formula; symmetry; case; method; remark; result
intermetallic Ir₂Rh; P-3m1; (0001) surface plane, film thickness 6.6 Å; HSE06; -; calculated E_gap 0.00 eV
cesium mercury fluoride Cs₂HgF₄; I4/mmm; (001) surface plane, film thickness 14.2 Å; PBEsol; -; conduction band minimum below the vacuum level 2.88 eV
intermetallic Ir₃Co₄Ag; P2/m; Fe dopant on a Co site (FeCo) (site 1 of 3), sublattice concentration 1/16; LDA; doubtful: it includes the strain energy of another functional's geometry; substitutional energy -0.20 eV
hafnium palladium silicide HfPdSi; P-62m; (10-10) surface plane, film thickness 13.2 Å; HISS; -; work function 4.27 eV
beryllium cadmium mercury telluride BeCd₂HgTe₄; I-42m; -; PBEsol; doubtful; "relative permittivity εr (electronic contribution, averaged over directions) 10.15; directionally averaged long-wavelength refractive index 3.186"
intermetallic TaNi; P4/nmm; -; PBEsol; without LO-TO splitting; maximum zone-center phonon frequency (no LO-TO splitting) 226 cm-1
Ni2Ge; P63/mmc; Fe substituting for Ni (11-fold site), 1 in 24; HSE06; -; substitutional energy 0.97 eV
intermetallic BaCd₂; Imma; -; PBEsol; -; V/N 30.2 Å³ per atom
GaSi₂GeC₃N; Pm; -; PET-OMAD-S (machine-learned potential); -; bulk modulus B 198 GPa
double perovskite YSr₂SbO₆; -; (010) surface plane, film thickness 11.7 Å; r²SCAN; -; surface formation energy 1.38 J/m2
Cu₃Ge (copper germanide); I4/mmm; (100) surface plane, film thickness 14.7 Å; HISS; -; calculated E_gap 0.00 eV
lead mercury telluride Pb₅HgTe₆; C2/m; (010) surface plane, film thickness 13.5 Å; HSE06; -; calculated E_gap 1.34 eV
Ti2Al; P-62m; -; r2SCAN+D3(BJ)-ATM; -; enthalpy of formation -0.28 eV per atom
intermetallic Y₉ZnGa₂; Cmmm; -; PET-MAD-S 1.6 (machine-learned potential); -; bulk modulus B 47 GPa
La2LuScO6; P3m1; (11-20) surface, 5.6 Å film; HSE06; -; calculated direct band gap 3.761 eV
Lu₅SbTeO₁₂; P1; -; rev-vdW-DF2; -; enthalpy of formation -2.97 eV per atom
ordered Cd₀.₂₅Hg₀.₇₅Se₀.₂₅Te₀.₇₅; R3m; Br dopant on a Se site (BrSe), sublattice concentration 1/4; BEEF-vdW; doubtful: it includes the strain energy of another functional's geometry; substitutional energy -0.50 eV
intermetallic Ta₆Ru₅Rh; C2/m; -; r²SCAN; -; "lattice constant a 14.34 angstrom; b 4.313 angstrom; unit-cell edge length c 6.994 angstrom; density 14.89 g/cm³; mean nearest-neighbour (NN) spacing 2.656 angstrom; conventional unit cell angle β 119.2 °"
YAu2Si2; I4/mmm; As substituting for Si, 1 in 10; LAK; doubtful: it includes the strain energy of another functional's geometry; substitutional energy 0.25 eV
ordered Ba₀.₅Sr₀.₅Ag₂SnS₂Se₂; P2; -; PBEsol; -; enthalpy of formation -0.72 eV per atom
barium tungsten oxide Ba₂WO₅; Pnma; Ca dopant on a W site (CaW), sublattice concentration 1/4; MS-B86bl; -; "total spin magnetic moment of the cell 2.003 μB; max. atomic spin moment ms 0.511 μB"
intermetallic TaCu; P4/nmm; (110) surface plane, film thickness 7.9 Å; HSE03; doubtful: it includes the strain energy of another functional's geometry; surface formation energy 2.19 J/m2
intermetallic Pd₂NiAu; P4/mmm; (110) surface plane, film thickness 3.9 Å; r2SCAN+rVV10; doubtful: it includes the strain energy of another functional's geometry; surface formation energy 1.96 J/m2
tantalum platinum telluride TaPtTe₅; P2₁/m; -; HSE06+D3(BJ); -; density of states within about 0.4 eV of the Fermi energy 0.211 states/eV per atom